First-principles data

Q: What does DFT-r2SCAN give for Si: silicon with 1 B added and 3 Si removed, structure 7c3955?
A: The energy from the start is -1.84 eV.